| compound | space group | case | theory | result |
|---|---|---|---|---|
| C3Mo2Ti2 | R3m, #160 | - | DFT-LDA | density of states N(E) averaged over approximately EF ± 0.4 eV 0.501 states/eV per atom |
| AlGaN2 | R-3m, #166 | (11-20) face, 5.9 Å slab | GGA-PBE | ⟨dNN⟩ 1.932 angstrom; geometric slab thickness excluding atomic radii 4.341 angstrom; shortest interatomic distance 1.905 angstrom |
| zinc-blende InP | - | indium-site tin, 3.7% Sn substitution | GGA-PBE | a-axis length 5.972 angstrom; average bond length at the dopant site (4 nearest neighbors) 2.600 angstrom; change in cell volume per atom 0.664 % |
| La2O4Pb | Cmcm, #63 | - | BLYP | V/N 19 Å3/atom |